Simulation summary

compound	method	length of the first reactant's rhenium–chlorine bond undergoing reaction [Å]	MBO of the reacting Re–Cl bond in reactant 1	Hirshfeld charge of Re in the first reactant [e]	r(H-Si) for the reacting bond of reactant 2 [Å]	Mayer bond order of the second reactant's reacting hydrogen–silicon bond
ReCl<sub>5</sub> + SiHCl<sub>3</sub> → Re(SiCl<sub>3</sub>)Cl<sub>4</sub> + HCl (silylation, gas phase)	ωB97X-D3(BJ)	2.29	1.04	0.46	1.47	0.94